Simulation summary

* tetragonal PbSnO2 (space group #129), 2D sheet, 2-layer: HSE06@PBE calculated VBM–CBM gap 2.49 eV
* orthorhombic Ti2ZrHf2N5(010) surface (space group #44), 6.6 Å thin film: DFT-LDA (remark: doubtful: it includes the strain energy of another functional's geometry) surface formation energy 1.84 J/m²